Calculated properties

Crystal  Symmetry  Theory  Result
Bi2IrTi6  P-62m  DFT (r2SCAN)  6p-projected electron count per Bi site in the occupied bands 3.8; band center ε_6p − EF of occupied Bi states -3.80 eV
Cs2Cd3Te4  Ibam  r²SCAN+rVV10  5p-projected electron count per Te site in the occupied bands 5.1; occupied Te 5p band center relative to the valence band maximum -1.54 eV
In8GaSn6  R-3  DFT (r2SCAN)  5s-projected electron count per In site in the occupied bands 1.4; band center ε_5s − EF of occupied In states -4.48 eV; 5p-projected electron count per In site in the occupied bands 1.6; band center ε_5p − EF of occupied In states -3.63 eV; 4s-projected electron count per Ga site in the occupied bands 1.3; band center ε_4s − EF of occupied Ga states -5.52 eV
In2Au2Ba7  Cmmm  DFT (r2SCAN)  5p-projected electron count per In site in the occupied bands 3.0; band center ε_5p − EF of occupied In states -1.07 eV
RuFe3Nb2  P63/mmc  DFT (r2SCAN)  4d-projected electron count per Nb site in the occupied bands 4.3; band center ε_4d − EF of occupied Nb states -2.40 eV; 3d-projected electron count per Fe site in the occupied bands 6.7; band center ε_3d − EF of occupied Fe states -2.92 eV; 4d-projected electron count per Ru site in the occupied bands 7.3; band center ε_4d − EF of occupied Ru states -3.19 eV
GaFe6  R-3m  DFT (r2SCAN)  3d-projected electron count per Fe site in the occupied bands 6.8; band center ε_3d − EF of occupied Fe states -2.40 eV; 4s-projected electron count per Ga site in the occupied bands 1.3; band center ε_4s − EF of occupied Ga states -7.65 eV; 4p-projected electron count per Ga site in the occupied bands 2.9; band center ε_4p − EF of occupied Ga states -3.82 eV
InAu5Ge  P4/mmm  DFT (r2SCAN)  5d-projected electron count per Au site in the occupied bands 9.7; band center ε_5d − EF of occupied Au states -4.77 eV; 5s-projected electron count per In site in the occupied bands 1.4; band center ε_5s − EF of occupied In states -6.21 eV; 5p-projected electron count per In site in the occupied bands 2.4; band center ε_5p − EF of occupied In states -4.09 eV
Tl2InSnBr5  Cmc21  r²SCAN+rVV10  6s-projected electron count per Tl site in the occupied bands 1.9; occupied Tl 6s band center relative to the valence band maximum -4.31 eV; 6p-projected electron count per Tl site in the occupied bands 0.8; 5s-projected electron count per In site in the occupied bands 1.9; occupied In 5s band center relative to the valence band maximum -2.58 eV; 5p-projected electron count per In site in the occupied bands 0.9
CeTlLiBr6  P-31c  r²SCAN+rVV10  4p-projected electron count per Br site in the occupied bands 5.3; occupied Br 4p band center relative to the valence band maximum -1.83 eV
InZn3Pt4Ca2  P-4m2  DFT (r2SCAN)  5d-projected electron count per Pt site in the occupied bands 9.3; band center ε_5d − EF of occupied Pt states -3.15 eV; 3d-projected electron count per Zn site in the occupied bands 10; band center ε_3d − EF of occupied Zn states -7.26 eV; 5s-projected electron count per In site in the occupied bands 1.4; band center ε_5s − EF of occupied In states -5.98 eV
CeBa4S6  R-3c  r²SCAN+rVV10  5p-projected electron count per Ba site in the occupied bands 6.0; occupied Ba 5p band center relative to the valence band maximum -11.81 eV; 5d-projected electron count per Ce site in the occupied bands 2.3; 4f-projected electron count per Ce site in the occupied bands 1.0; occupied Ce 4f band center relative to the valence band maximum -0.56 eV; 3p-projected electron count per S site in the occupied bands 5.1
CeSr2S4  Pbam  r²SCAN+rVV10  5d-projected electron count per Ce site in the occupied bands 2.1; 4f-projected electron count per Ce site in the occupied bands 1.0; occupied Ce 4f band center relative to the valence band maximum -0.55 eV; 3p-projected electron count per S site in the occupied bands 5.0; occupied S 3p band center relative to the valence band maximum -1.30 eV
AlNb4B  P4/mcc  DFT (r2SCAN)  4d-projected electron count per Nb site in the occupied bands 4.2; band center ε_4d − EF of occupied Nb states -2.01 eV; 3p-projected electron count per Al site in the occupied bands 2.3; band center ε_3p − EF of occupied Al states -2.69 eV; 2p-projected electron count per B site in the occupied bands 2.4; band center ε_2p − EF of occupied B states -3.03 eV
CrFeRbF6  C2  r²SCAN+U  2p-projected electron count per F site in the occupied bands 5.7; occupied F 2p band center relative to the valence band maximum -5.14 eV
Ti2ZrScP2  I4mm  DFT (r2SCAN)  3d-projected electron count per Sc site in the occupied bands 2.0; band center ε_3d − EF of occupied Sc states -1.93 eV; 4d-projected electron count per Zr site in the occupied bands 3.3; band center ε_4d − EF of occupied Zr states -2.16 eV; 3d-projected electron count per Ti site in the occupied bands 3.0; band center ε_3d − EF of occupied Ti states -1.57 eV
SrRh2GaSi  P4/nmm  DFT (r2SCAN)  4d-projected electron count per Rh site in the occupied bands 8.5; band center ε_4d − EF of occupied Rh states -2.87 eV; 4s-projected electron count per Ga site in the occupied bands 1.2; band center ε_4s − EF of occupied Ga states -6.71 eV; 4p-projected electron count per Ga site in the occupied bands 2.1; band center ε_4p − EF of occupied Ga states -3.27 eV